Computed values

[HSE06] monoclinic hafnium dioxide, complex formed by copper at an interstitial site and a magnesium substitutional on hafnium (Cuᵢ–Mg_{Hf}), charge +2, spin 1/2, about C1 symmetry, nucleus: O with 3 Hf at 2.03 to 2.19 Å, 2.72 Å from the atom with the most spin: smallest-magnitude principal value of the ¹⁷O hyperfine tensor = 0.04 MHz, principal component of A(¹⁷O) with the second-largest magnitude = -0.35 MHz, principal component of A(¹⁷O) with the largest absolute value = -26.6 MHz, core-polarisation term of the isotropic ¹⁷O HFCC = 7.37 MHz
[HSE06] baddeleyite (zirconium oxide), complex formed by an yttrium substitutional on zirconium and an yttrium substitutional on zirconium (Y_{Zr}–Y_{Zr}), charge -1, spin 1/2, about C1 symmetry, nucleus: O with 3 Zr at 2.06 to 2.17 Å, 2.69 Å from the atom with the most spin (remark: this charge is never the stable one): smallest-magnitude principal value of the ¹⁷O hyperfine tensor = -0.97 MHz, principal component of A(¹⁷O) with the second-largest magnitude = -1.43 MHz, principal component of A(¹⁷O) with the largest absolute value = -39.0 MHz, core-polarisation term of the isotropic ¹⁷O HFCC = 10.7 MHz
[HSE06] alpha-Al2O3 in R-3c, Ta on Al's site, charge 0, spin 1, about C3 symmetry, nucleus: O with 3 Al at 1.81 to 1.97 Å and 1 Ta at 2.05 Å, 2.05 Å from the atom with the most spin, mean of 3 alike: smallest-magnitude principal value of the ¹⁷O hyperfine tensor = 1.59 MHz, principal component of A(¹⁷O) with the second-largest magnitude = -2.61 MHz, principal component of A(¹⁷O) with the largest absolute value = 6.60 MHz, core-polarisation term of the isotropic ¹⁷O HFCC = 2.17 MHz